Calculated properties

a-InGaZnO (In:Ga:Zn = 1:4:1), O vacancy holding two H (charge +1; as two H on metals; the missing O was bonded to 3 Ga and 1 Zn; nearest metals Ga at 1.8 Å, Ga at 2.0 Å, Ga at 2.4 Å, Zn at 2.5 Å and Ga at 3.5 Å) | LAK on r2SCAN geometries (remark: not checked against measurements; a learned potential made the glass; the structure isn't a minimum in HSE06; this form is never the stable one in HSE06) | standard deviation of the whole ESR pattern from In, Ga and H hyperfine splittings 19.1 mT | standard deviation of the whole ESR pattern from In, Ga and H hyperfine splittings (without the nucleus that adds most) 1.9 mT | participation ratio of the spin (as a share of a cell of about 170 atoms) 0.028
SiC (P63mc), C on Si's site at the single Shockley stacking fault (4,2) on (0001), 6H polytype, Zhdanov numbers counted towards the Si face, charge 0 | PBEsol on r2SCAN geometries (remark: not checked against measurements) | segregation energy (on the site nearest the fault plane, negative if bound) 0.034 eV | segregation energy (on the lowest site near the fault, negative if bound) 0.009 eV